{"compound": "zincblende gallium arsenide", "system": "yttrium-on-gallium substitution, neutral, defect concentration 1 × 10²⁰ cm⁻³", "method": "HSE06 (partly with r2SCAN force constants) + T-matrix and Boltzmann transport", "remark": "the same calculation in r2SCAN missed its lab check; from a small supercell, whose images affect the defect strongly", "lattice thermal conductivity reduction at room temperature [%]": 50, "defect-induced thermal resistivity at room temperature [m K/kW]": 22}
{"compound": "gas-phase dissociative electron attachment e⁻ + SeMe(CF3) → SeMe + CF3⁻", "method": "CCSD(T)//ωB97X-D3(BJ)", "remark": "not checked against measurements", "thermodynamic energy threshold E_thr at 0 K [eV]": 1.01}
{"compound": "baddeleyite (zirconium dioxide)", "system": "arsenic-on-oxygen substitution, charge 0, spin 1/2, on the O site with 3 Zr at a mean 2.09 Å, about C1 symmetry, nucleus: O with 4 Zr at 2.10 to 2.35 Å, 2.88 Å from the atom with the most spin", "method": "r2SCAN on HSE06 geometries", "remark": "this charge is never the stable one; in a test radical the isotropic part was over 25% off the all-electron value", "isotropic hyperfine interaction with the oxygen-17 nucleus [MHz]": -10.2, "anisotropic ¹⁷O hyperfine coupling constant b (A∥ = a + 2b) [MHz]": -2.30}
{"compound": "a-InGaZnO (In:Ga:Zn = 1:3:6)", "system": "O atom (of a hydroxyl; neighbours Zn at 2.08 Å (which has 5 O), Zn at 2.15 Å (5 O), In at 2.32 Å (6 O); H at 0.966 Å; 0.97 Å from the defect) at interstitial H (charge +1; as a hydroxyl; nearest metals Zn at 2.5 Å, Zn at 2.5 Å, Zn at 2.5 Å, In at 2.6 Å and Zn at 3.1 Å), smeared by 1 eV, energy axis anchored to the peak position measured for ZnO", "method": "r2SCAN with half a core hole", "remark": "not checked against measurements; a learned potential made the glass", "σ_peak (O K-edge absorption, 1st of 3 peaks) [Mb]": 1.30, "O K-edge XAS peak cross-section (peak 2 of 3) [Mb]": 0.75, "O K-edge XAS peak height (absolute cross section, 3rd of 3 peaks) [Mb]": 0.95}
{"compound": "loss of one H atom from adsorbed CH2NH2 to the Mo(321) surface, leaving CH2NH* and H*", "method": "harmonic transition-state theory on rev-vdW-DF2", "remark": "this method missed its lab check on barriers", "log₁₀ of the forward rate constant k_f (s⁻¹) at 200 °C": 4.4, "log₁₀ of the forward rate constant k_f (s⁻¹) at 300 °C": 5.8, "log₁₀ of the forward rate constant k_f (s⁻¹) at 400 °C": 6.8, "300 °C reverse rate constant per site at unit coverages, log10(k/s⁻¹)": -1.9}
{"compound": "silicon", "space_group": "Fd-3m", "system": "Sn_Si at the perfect screw dislocation, Burgers vector 1/2⟨110⟩, line along ⟨110⟩, core structure: glide set, reconstructed with a double period, one defect per 15.4 Å of line", "method": "r²SCAN", "nearest-neighbor distance of Sn at the dislocation core, charge state 0 [Å]": 2.54, "Loewdin partial charge of the tin atom at the dislocation core, for overall defect charge 0 [e]": 0.16, "distance of the lowest-energy site from the dislocation core centre, charge state 0 [Å]": 2.8, "excess Voronoi volume, in the undecorated dislocation core, of the lowest-energy site for defect charge 0 [%]": 4.8}
{"compound": "a-InGaZnO4 cooled at a rate of 3 × 10¹² K/s", "system": "O atom (of those within 4 Å) whose 1s level changes most at an O vacancy (charge 0)", "method": "LAK on r2SCAN geometries", "remark": "such values missed their lab check; a learned potential made the glass; some sites may ionize in a larger cell; some sites include a lasting rearrangement of the glass", "average magnitude of C_Q = e²qQ/h for ¹⁷O across 27 sites [MHz]": 3.59, "unsigned ¹⁷O QCC (C_Q), min. over 27 sites [MHz]": 1.38, "largest absolute ¹⁷O NQCC (C_Q) of 27 oxygen sites [MHz]": 5.23, "1σ variation over 27 sites in the unsigned ¹⁷O NMR quadrupolar coupling C_Q [MHz]": 1.08, "mean absolute ¹⁷O NQCC (C_Q) for the 3 sites with a first coordination shell of 2 Ga and 2 Zn [MHz]": 2.34, "size of the quadrupole coupling C_Q of ¹⁷O (mean over the 6 sites where it's bonded to 1 In, 1 Ga and 1 Zn) [MHz]": 4.14}
{"compound": "wurtzite Al0.67Sc0.33N with Ga on 33.3% of the cation sites", "system": "stress-free, one quasi-random Sc16Al16Ga16N48 cell, single domain", "method": "PBEsol", "remark": "not checked against measurements", "second-order elastic constant C11 [GPa]": 284, "second-order elastic constant C12 [GPa]": 142, "second-order elastic constant C13 [GPa]": 126, "second-order elastic constant C33 [GPa]": 208, "second-order elastic constant C44 [GPa]": 83}
{"compound": "rhombohedral Sb2Te3", "space_group": "R-3m", "system": "Hf on Sb's site", "method": "HSE06", "shortest Hf–Te bond length, q = +1 [Å]": 2.89, "Hf dopant offset from the lattice site at q = +1 [Å]": 0.21}
{"compound": "gaseous SiCpCl", "system": "name: chloro(cyclopentadienyl)silicon", "method": "ωB97X-D3(BJ)", "zero-point energy [eV]": 2.346}
{"compound": "gaseous TaCl5(py)", "system": "py: pyridine", "method": "PBE0-D3(BJ)", "shortest Ta-Cl bond in the coordination sphere of the central atom [Å]": 2.270, "d_max(Ta-Cl), center to ligand [Å]": 2.329, "Ta-N bond distance, center to ligand [Å]": 2.347, "IAO atomic charge at the Ta center [e]": 1.32, "net Bader charge on the Ta center [e]": 2.69}
{"compound": "amorphous WO3 surface bearing 4.1 OH groups per square nanometer, a model of the native oxide on W metal", "system": "reaction [C4H9S]* + MoO2Cl2 → Cl* + [C4H9S]MoO2Cl at a full inhibitor layer of butanethiol (bound by BuSH + OH* → C4H9S* + H2O; 4.1 per nm²), less one molecule per cell,, 1.46 nm² surface unit cell, gas-phase pressure of 10 Pa", "method": "transition-state theory on optB88-vdW//r2SCAN+rVV10", "remark": "not checked against measurements; from a constrained structure, not a true saddle; in the adsorbed product the ligand only bridges to the surface; one patch of a glass that a learned potential made; other bonds change too; the separated products may be too high; with estimated vibrations", "common logarithm of the net per-site reaction rate in s⁻¹ at 250 °C, competition from other reactions ignored": -3.6, "common logarithm of the net per-site reaction rate in s⁻¹ at 400 °C, competition from other reactions ignored": -3.0, "common logarithm of the net per-site reaction rate in s⁻¹ at 550 °C, competition from other reactions ignored": -2.6}